Calculated properties

detailed balance with unit sticking on r2SCAN+rVV10//rev-vdW-DF2 predicts that Al(CH3)3 on Al-terminated D0₂₃-ZrAl3(110) (remark: the same calculation in rev-vdW-DF2 missed its lab check on binding energies; some starts fell apart, so it may be short-lived) has a desorption rate constant at 200 °C, log10(k/s⁻¹) of 3.6, a desorption rate constant at 300 °C, log10(k/s⁻¹) of 6.1 and a desorption rate constant at 400 °C, log10(k/s⁻¹) of 7.8.
detailed balance with unit sticking on RPBE//rev-vdW-DF2 predicts that AlHI2 adsorbed on Al-terminated Ni2Al3(10-11) (remark: the same calculation in rev-vdW-DF2 missed its lab check on binding energies) has a desorption rate constant at 200 °C, log10(k/s⁻¹) of -2.1, a desorption rate constant at 300 °C, log10(k/s⁻¹) of 1.2 and a desorption rate constant at 400 °C, log10(k/s⁻¹) of 3.5.
detailed balance with unit sticking on RPBE//rev-vdW-DF2 gives PH3* on Al/Cu-terminated η2-CuAl(001), Miller indices in the b < c < a setting (remark: the same calculation in rev-vdW-DF2 missed its lab check on binding energies) a desorption rate constant at 200 °C, log10(k/s⁻¹) of 13.1, a desorption rate constant at 300 °C, log10(k/s⁻¹) of 13.4 and a desorption rate constant at 400 °C, log10(k/s⁻¹) of 13.5.
detailed balance with unit sticking on rev-vdW-DF2 predicts that RuH2(PF3)4 adsorbed on RuAl(110) exposing both Al and Ru atoms (remark: this method missed its lab check on binding energies; a pose with a barely broken bond is lower; some starts fell apart, so it may be short-lived) has a desorption rate constant at 200 °C, log10(k/s⁻¹) of 5.7, a desorption rate constant at 300 °C, log10(k/s⁻¹) of 7.9 and a desorption rate constant at 400 °C, log10(k/s⁻¹) of 9.4.
detailed balance with unit sticking on r2SCAN+rVV10//rev-vdW-DF2 predicts that Hacac adsorbed on Al/Cu-terminated θ-CuAl2(101) (Hacac: acetylacetone (enol)) (remark: the same calculation in rev-vdW-DF2 missed its lab check on binding energies) has a desorption rate constant at 200 °C, log10(k/s⁻¹) of 4.0, a desorption rate constant at 300 °C, log10(k/s⁻¹) of 6.5 and a desorption rate constant at 400 °C, log10(k/s⁻¹) of 8.2.
detailed balance with unit sticking on RPBE//rev-vdW-DF2 gives Ru(CH2CHCHCH2)(PhEt) adsorbed on Ru(0001) (PhEt: ethylbenzene) (remark: the same calculation in rev-vdW-DF2 missed its lab check on binding energies; a bond is so stretched that an adsorbate may be little more than its pieces) a desorption rate constant at 200 °C, log10(k/s⁻¹) of 9.5, a desorption rate constant at 300 °C, log10(k/s⁻¹) of 10.9 and a desorption rate constant at 400 °C, log10(k/s⁻¹) of 11.9.
detailed balance with unit sticking on optB88-vdW//rev-vdW-DF2 predicts that TiCl4 adsorbed on Ti5Si3(0001) exposing both Si and Ti atoms (remark: the same calculation in rev-vdW-DF2 missed its lab check on binding energies; the program warned about an electronic state) has a desorption rate constant at 200 °C, log10(k/s⁻¹) of -11.8, a desorption rate constant at 300 °C, log10(k/s⁻¹) of -6.8 and a desorption rate constant at 400 °C, log10(k/s⁻¹) of -3.4.
detailed balance with unit sticking on optB88-vdW//rev-vdW-DF2 predicts that SiBr2I2/Mo5Si3(110) (Si-terminated) (remark: the same calculation in rev-vdW-DF2 missed its lab check on binding energies) has a desorption rate constant at 200 °C, log10(k/s⁻¹) of -7.4, a desorption rate constant at 300 °C, log10(k/s⁻¹) of -3.1 and a desorption rate constant at 400 °C, log10(k/s⁻¹) of -0.1.
detailed balance with unit sticking on optB88-vdW//rev-vdW-DF2 predicts that Ti(CH3)2Cp2 adsorbed on N/Ti-terminated TiN(100) (remark: the same calculation in rev-vdW-DF2 missed its lab check on binding energies) has a desorption rate constant at 200 °C, log10(k/s⁻¹) of 6.7, a desorption rate constant at 300 °C, log10(k/s⁻¹) of 8.4 and a desorption rate constant at 400 °C, log10(k/s⁻¹) of 9.7.
detailed balance with unit sticking on r2SCAN+rVV10//rev-vdW-DF2 gives Co(CO)3(NO) adsorbed on Co/Si-terminated CoSi2(110) (remark: the same calculation in rev-vdW-DF2 missed its lab check on binding energies; a bond is so stretched that an adsorbate may be little more than its pieces; a ligand is bound by another atom than usual) a desorption rate constant at 200 °C, log10(k/s⁻¹) of -10.4, a desorption rate constant at 300 °C, log10(k/s⁻¹) of -5.3 and a desorption rate constant at 400 °C, log10(k/s⁻¹) of -1.7.
detailed balance with unit sticking on rev-vdW-DF2 predicts that cyclo[C(CH3)(SiCl3)CHCHCHCH] on the Si-terminated (021) surface of ZrSi2 (c < a < b setting) (remark: this method missed its lab check on binding energies) has a desorption rate constant at 200 °C, log10(k/s⁻¹) of 7.1, a desorption rate constant at 300 °C, log10(k/s⁻¹) of 9.2 and a desorption rate constant at 400 °C, log10(k/s⁻¹) of 10.5.
detailed balance with unit sticking on rev-vdW-DF2 predicts that HI/NiAl(100) (Al-terminated) (remark: this method missed its lab check on binding energies; some starts fell apart, so it may be short-lived) has a desorption rate constant at 200 °C, log10(k/s⁻¹) of 11.3, a desorption rate constant at 300 °C, log10(k/s⁻¹) of 11.7 and a desorption rate constant at 400 °C, log10(k/s⁻¹) of 12.0.
detailed balance with unit sticking on optB88-vdW//rev-vdW-DF2 predicts that AlH2(Me-amd) adsorbed on the Cu(111) surface (Me-amd: N,N'-dimethylacetamidinate) (remark: the same calculation in rev-vdW-DF2 missed its lab check on binding energies; some starts fell apart, so it may be short-lived) has a desorption rate constant at 200 °C, log10(k/s⁻¹) of 7.4, a desorption rate constant at 300 °C, log10(k/s⁻¹) of 9.5 and a desorption rate constant at 400 °C, log10(k/s⁻¹) of 10.9.
detailed balance with unit sticking on r2SCAN+rVV10//rev-vdW-DF2 predicts that AlH2(Me-amd) adsorbed on Ni(111) (Me-amd: N,N'-dimethylacetamidinate) (remark: the same calculation in rev-vdW-DF2 missed its lab check on binding energies; some starts fell apart, so it may be short-lived) has a desorption rate constant at 300 °C, log10(k/s⁻¹) of -1.3 and a desorption rate constant at 400 °C, log10(k/s⁻¹) of 1.7.
detailed balance with unit sticking on r2SCAN+rVV10//rev-vdW-DF2 predicts that cyclo[CH2CH2CH2CH2CH2CH2] on the Si-terminated C49-TiSi2 (021) facet (axis convention a < c < b) (remark: the same calculation in rev-vdW-DF2 missed its lab check on binding energies) has a desorption rate constant at 200 °C, log10(k/s⁻¹) of 11.5, a desorption rate constant at 300 °C, log10(k/s⁻¹) of 12.1 and a desorption rate constant at 400 °C, log10(k/s⁻¹) of 12.4.
detailed balance with unit sticking on rev-vdW-DF2 predicts that HfBr4 adsorbed on HfN(100) exposing both Hf and N atoms (remark: this method missed its lab check on binding energies) has a desorption rate constant at 200 °C, log10(k/s⁻¹) of -28.8, a desorption rate constant at 300 °C, log10(k/s⁻¹) of -20.6 and a desorption rate constant at 400 °C, log10(k/s⁻¹) of -14.9.